* InBi2O4F in #12, +1.6% (001) biaxial strain: DFT-r2SCAN onset of strong absorption (10 per μm) 3.746 eV, reflectance at 589 nm 17.63 %, refractive index at 589 nm 2.447, extinction coefficient at 589 nm 0.000, refractive index at 193 nm 2.395, extinction coefficient at 193 nm 1.460
* Co3Ru7 in C2/m: DFT-PBEsol density of states within about 0.2 eV of the Fermi level 1.091 states/eV per atom
* CrCa2O4 in #139, in the ferromagnetic phase: DFT-r2SCAN magnetic moment 0.3 μB per atom
* UGa2 in P6/mmm: DFT (LDA) computed band gap 0.0 eV; vs expt.: band gap = 0 eV (metallic, no gap)
* Sn2CdMg3O6 in #99: vdW-DF-cx computed band gap 0.0 eV
* PtNiRu4Ta2 in #123: LAK density of states within about 0.2 eV of the Fermi level 0.752 states/eV per atom
* MnCo7 in P4/mmm: SevenNet-l3i5 (machine-learned potential) elastic Debye temperature 468.7 K
* CSn4 in I41/amd: PET-OMAD-S (machine-learned potential) formation energy 0.6 eV per atom
* BaCuZn2 in Cmcm: PET-OMat-S (machine-learned potential) (remark: without LO-TO splitting) highest zone-center phonon 185 cm⁻¹
* VHf2B6 in #191: r²SCAN-L volume 9 Å³ per atom
* GaAuLa in #194: DFT-r2SCAN density of states within about 0.2 eV of the Fermi level 0.609 states/eV per atom
* V11Co in Immm, +2.4% uniaxial strain along [001]: PET-OMat-S (machine-learned potential) energy relative to the unstrained cell 1.134 meV/atom, uniaxial stress, positive in tension 1.242 GPa
* RuLuCa2O6 in #12: v2-sregTM magnetic moment 0.3 μB per atom
* Al2SiSe in I-42d, at 4 GPa: evGW0@r²SCAN computed band gap 1.9 eV
* VTaN in #129: PBEsol+DMFT largest lasting moment of a d shell in the paramagnet 0.162 μB, largest instantaneous moment of a d shell 1.819 μB, mass enhancement of the quasiparticles 1.196
* MgY in Pm-3m, on the lattice of MgLa: MACE-MPA-0 (machine-learned potential) longitudinal speed of sound in a polycrystal 4.367 km/s, transverse speed of sound in a polycrystal 2.704 km/s, elastic Debye temperature 282.1 K